TlSi9 (R-3m) was studied in r2SCAN+rVV10, where its ρ_calc equals 3.58 g/cm3, its energy above the convex hull of competing phases equals 51 meV/atom, its E_coh equals 4.52 eV/atom and its N(EF) equals 0.06 per eV per atom. Within r2SCAN, BaMg3GeN4 (P-1) is found to have a modulus of rigidity of 75 GPa and an E of 186 GPa. GdAs23Te12Se24 (Cm) was studied in r2SCAN+rVV10, where its bulk modulus equals 28 GPa. The (110) surface of Ni2Cu3Al3 (Pn-3m) was studied in RPBE, where its hydrogen adsorption energy calculated with the RPBE functional equals -0.23 eV. A (1 1 0)-oriented surface of Al₄CuFe₃ (P4/mmm) was studied in RPBE, where its hydrogen adsorption energy calculated with the RPBE functional equals -0.55 eV, its nitrogen adsorption energy calculated with the RPBE functional equals -0.74 eV and its RPBE adsorption energy difference E_ads(H) − E_ads(N) equals 0.20 eV. Within r2SCAN, Ba₂₃HgSb₈B₈O₂₄ (P3m1) is found to have a formation enthalpy of -2.5 eV/atom. Within r2SCAN0, Ca7Mg16GeF48 (C2) is found to have a formation enthalpy of -3.9 eV/atom. Within the study of a defect (r2SCAN, against HSE06's band edges), Ni at the Cu position (Ni_Cu) in TaCu₃SeS₃ (R3m) is found to have a formation energy of the defect with the Fermi level at mid-gap, under growth conditions that favour it of 0.42 eV. A (1 1 0)-oriented surface of β-pyrochlore W₂CsO₆ was studied in r2SCAN, where its γ_surf equals 0.7 J/m^2. Al₂OsRu₂Ti (P-3m1) was studied in r2SCAN, where its mean atomic volume equals 14 Å3/atom. Pt₄Sb (I4/m) was studied in PBEsol, where its ρ_calc equals 18.53 g/cm3, its energy above the convex hull of competing phases equals 106 meV/atom and its N(EF) equals 0.82 per eV per atom. Within r2SCAN, ScMg2 (P4/nmm) (remark: the magnetic order is undecided) is found to have a net magnetic moment μ of 0.1 μB per atom. A (1 1 0)-oriented surface of C15 Pt₂Er (different surface termination) was studied in r2SCAN, where its γ_surf equals 1.6 J/m^2. UCoSrBaO₆ (P2₁) was studied in r2SCAN+U, where its ρ_calc equals 7.15 g/cm3 and its energy above the convex hull of competing phases equals 16 meV/atom. Within HSE06, ordered CuGaTe₀.₅S₁.₅ (C2) is found to have a calculated band gap of 1.8 eV. Within RPBE, a (0001)-oriented surface of Sn₂Hf₈Sc₂N₉ (R-3m) (slab: large) is found to have an oxygen adsorption energy calculated with the RPBE functional of 1.50 eV.